ωB97X-D3(BJ) gives gaseous SiCl3(NCO)⁺ (doublet, cation of: trichloro(isocyanato)silane) a largest Cl-Si-N angle of 111 degrees.